First-principles data

1. HfZrN2 (Pmma), Cl substituting for N (next to 4 Hf and 2 Zr), 1 in 16: LDA near-Fermi-level density of states (DOS, window half-width ≈ 0.4 eV) 0.277 states/eV per atom